First-principles data

Compound; Space group; Case; Method; Density of electronic states g(E) within roughly 0.4 eV on either side of the Fermi level [states/eV per atom]
MoReSn₂S₈; Pmm2; +1% uniaxial deformation along [001], cell otherwise fixed; DFT-PBE; 0.339
TaMoSe₃Te; P3m1; -; DFT (LDA); 0.422